Computed values

LiGaGeSeS3 (space group P1, No. 1) by PET-OMat-S+D3(BJ) (machine-learned potential) -> volume 21.9 Å³/atom
B4Al3Sb4As3 (space group R3m, No. 160) by r²SCAN -> density of states within about 0.4 eV of the Fermi level 0.095 states/eV per atom
SrIr2Ge2 (space group I4/mmm, No. 139) by HSE06 -> volume 18.9 Å³/atom
In2SeBr2Cl2 (space group Fmmm, No. 69) by HSE06 -> calculated band gap 2.21 eV
rock-salt NaF (space group Fm-3m), +1.5% biaxial strain in the (111) plane by PET-OMat-S+D3(BJ) (machine-learned potential) -> energy relative to the unstrained cell 1.520 meV/atom, mean in-plane stress, positive in tension 1.294 GPa
LaRh2NiB (space group P4/mmm, No. 123) by HSE06 -> density of states within about 0.2 eV of the Fermi level 0.121 states/eV per atom, shear modulus (Hill average) 61.88 GPa, Young's modulus (Hill average) 165.6 GPa, elastic constant C11 292.1 GPa, elastic constant C12 129.0 GPa, elastic constant C13 106.1 GPa
Ca2AuPd (space group Fm-3m, No. 225) by HSE06 (remark: without LO-TO splitting) -> top optical phonon 208 cm-1
Cd3Zn3S4Se2 (space group P3m1) by Stillinger-Weber (force field) -> volume 23.2 Å³/atom
MgPd2Ga (space group Fm-3m) by LDA -> density of states within about 0.2 eV of the Fermi level 0.388 states/eV per atom, mean Fermi velocity 8.665 10⁵ m/s, shear modulus (Hill average) 30.71 GPa, Young's modulus (Hill average) 86.35 GPa, elastic constant C11 160.0 GPa, elastic constant C12 149.1 GPa
Mn5Fe (space group P-62m), +1.12% shear strain between [11-20] and [1-100] by LAK -> calculated band gap 0.00 eV
YbRu2P2 (space group I4/mmm) by r²SCAN -> lowest optical phonon at the zone centre (negative if imaginary) 103.7 cm⁻¹
PtS (space group P42/m), -3% uniaxial strain along [110] by r²SCAN -> lattice constant c 6.669 Å, density 11.08 g/cm³, mean distance to the nearest neighbour 2.320 Å, shortest distance from S to its first shell of neighbours 2.297 Å, longest distance from S to its first shell of neighbours 2.353 Å, mean transverse strain 1.013 %; vs measured: unstrained PtS (cooperite, P42/mmc): density = 10.254 g/cm³ (X-ray)
TaSiCSn (space group R3m, No. 160) by HSE06 -> density of states within about 0.2 eV of the Fermi level 0.514 states/eV per atom, mean Fermi velocity 4.412 10⁵ m/s
ScNbCo4 (space group F-43m, No. 216), biaxially strained by +1% in the (110) plane by PBEsol -> calculated band gap 0.00 eV
LuCuSe2 (space group R-3m, No. 166) by DD-RSH-CAM -> calculated smallest direct gap 3.908 eV
HfZrCu2 (space group P4mm, No. 99) by rev-vdW-DF2 -> density of states within about 0.2 eV of the Fermi level 0.571 states/eV per atom, mean Fermi velocity 4.675 10⁵ m/s
Rh3Co (space group Pm-3m) by GW (G0W0 from PBEsol) -> density of states within about 0.2 eV of the Fermi level 1.377 states/eV per atom, spin polarisation near the Fermi level -13.35 %
Cs2AuAlH6 (space group Cm, No. 8) by rMS-RPBEl (remark: doubtful: it includes the strain energy of another functional's geometry) -> energy of formation -0.17 eV/atom
Zr4CdGa (space group I422), -2% uniaxial strain along [110] by HSE06 -> volume 21.3 Å³/atom
InScB2N4 (space group I-42m, No. 121) by r²SCAN -> lowest optical phonon at the zone centre (negative if imaginary) 213.9 cm⁻¹, mean electronic relative permittivity 7.104, long-wavelength refractive index (mean over directions) 2.665, birefringence (extraordinary less ordinary index) 0.386
Y2Cu2Zn (space group Immm, No. 71) by r²SCAN -> density of states within about 0.2 eV of the Fermi level 0.764 states/eV per atom, Drude plasma energy (mean over directions) 4.128 eV, resistivity times mean free path, ρλ (mean over directions) 12.83 10⁻¹⁶ Ω m²
spinel ZnGa2O4 (space group Fd-3m, No. 227) by PET-OMAD-S (machine-learned potential) -> mean lattice thermal conductivity at 300 K 21.12 W/(m K), mean lattice thermal conductivity at 300 K with a single isotope of each element 21.48 W/(m K); vs measured: thermal conductivity = 22.1 W/(m K) (spinel, single crystal, 298 K)
NaAgC2 (space group P4/mmm, No. 123) by LDA -> hole mass (harmonic mean over directions) 0.809 m_e, shear modulus (Hill average) 24.90 GPa, Young's modulus (Hill average) 64.27 GPa, elastic constant C11 47.32 GPa, elastic constant C12 19.89 GPa
Al6PAs2Sb3 (space group P3m1), -0.75% biaxial strain in the (0001) plane by r²SCAN -> strain normal to the (0001) plane 0.329 %